DFT results

When Cd2Hg2Te5Zn [C2, #5] is calculated with r²SCAN, the volume is 33.9 Å³/atom.